Simulation summary

[r2SCAN] KTlF4 (P31): volume = 16 Å³ per atom
[r2SCAN+rVV10] KGaGeSe3 (Cmcm, no. 63): volume = 26 Å³ per atom
[r2SCAN+rVV10] Na2SrThSe4 (P2/m, no. 10): volume = 28 Å³ per atom
[r2SCAN+rVV10] PbYb2S4 (Pnma): volume = 24 Å³ per atom
[r2SCAN] Ca5PdPt2 (I4/mcm, no. 140): volume = 26 Å³ per atom
[r2SCAN] La3Pd2B2N3 (I4/mmm, no. 139): volume = 15 Å³ per atom
[r2SCAN+U] CaMnSbO6 (P-31c, no. 163): volume = 12 Å³ per atom
[r2SCAN+rVV10] RbNiPS4 (I4/mcm): volume = 27 Å³ per atom